## Ca2In6Mg in P-3m1, (11-20) slab, d_slab = 9.6 Å
r2SCAN meta-GGA results
surface energy: 0.7 J m⁻²

## CuF6Ni in R-3, (11-20) slab, d_slab = 12.2 Å
DFT (PBEsol) results
surface energy: 0.7 J m⁻²

## Ni2P3Ti4 in Amm2, (0 1 0) slab, d_slab = 16.1 Å
DFT (PBEsol) results
surface energy: 2.4 J m⁻²

## LaAsP in P21/c, (010) surface, 13.4 Å film
HSE06 hybrid DFT results
remark: doubtful: it includes the strain energy of another functional's geometry
surface energy: 0.8 J m⁻²

## Al5NiRh6 in Cmmm, (0 1 0) slab, d_slab = 12.6 Å
HSE06 hybrid DFT results
remark: doubtful: it includes the strain energy of another functional's geometry
surface energy: 2.3 J m⁻²

## potassium uranate in I4/mmm, (0 0 1) slab, d_slab = 6.6 Å
MACE-MPA-0 (machine-learned potential) results
surface energy: 0.2 J m⁻²

## Ag2HgGeSSe3 in Cm, (010) surface, 4.1 Å film
r2SCAN+SOC results
remark: doubtful: it includes the strain energy of another functional's geometry
surface energy: 0.4 J m⁻²

## AlInSe2 in I4/mcm, (1 0 0) slab, d_slab = 4.1 Å
DFT (PBEsol) results
surface energy: 0.3 J m⁻²